Task: estimate the r2SCAN meta-GGA result for Ge2 Mo1 Ta1 V2 [P4mm].
Answer: cell volume per atom 14.8 Å³/atom

Q: What does r²SCAN+D3(BJ) give for KClF6 [R-3] (+2.25% uniaxial strain along [11-20])?
A: The calculated lowest direct bandgap is 3.563 eV.